r²SCAN+rVV10 gives GaGeTe (0001) [R-3m] with a Zr5Ge3 (0001) [P6_3/mcm] overlayer (remark: this method failed a lab check: work of separation) a separation work of 1.65 J/m^2.

r²SCAN+rVV10 gives CdSe (110) [F-43m] with a Ti3B4 (001) [Immm] overlayer (remark: this method failed a lab check: work of separation) a separation work of 1.74 J/m^2.

r²SCAN+rVV10 predicts that BaO (100) [Fm-3m] with a Bi2TeO6 (010) [Cmce] overlayer has a separation work of 1.44 J/m^2, a shortest interatomic distance across the interface of 2.17 Å and an interface dipole (ID) of 3.40 eV.

r²SCAN+rVV10 predicts that Cc Cu2SiS3(010) on Pn-3m Cu2O(110), fit 2 has a separation work of 1.04 J/m^2, a shortest interatomic distance across the interface of 1.62 Å and an interface dipole (ID) of 0.247 eV.

r²SCAN+rVV10 gives PbCl2 (001) [Pnma] with an YZn (111) [Pm-3m] overlayer (remark: this method failed a lab check: work of separation) a separation work of 1.27 J/m^2.

r²SCAN+rVV10 predicts that P21/m Bi2In4S9(001) on I-42d CuInS2(110) has a separation work of 0.817 J/m^2, a shortest interatomic distance across the interface of 2.27 Å and an interface dipole (ID) of -0.107 eV.

r²SCAN+rVV10 gives BaTiO3 (11-20) [R3m] with a FeCo (110) [Pm-3m] overlayer (remark: this method failed a lab check: work of separation) a separation work of 1.57 J/m^2.

r²SCAN+rVV10 gives LaOBr (001) [P4/nmm] with a HfSe3 (001) [P2_1/m] overlayer a separation work of 0.210 J/m^2, a shortest interatomic distance across the interface of 3.49 Å and an interface dipole (ID) of -0.0422 eV.